formula & symmetry & method & remark & mixing energy relative to Sc2Mn3Al and Sc2Co3Al in the R-3m structure [meV/atom] \\
\hline
Sc2Mn2CoAl & C2/m & optB86b-vdW & doubtful: it includes the strain energy of another functional's geometry & 15.44 \\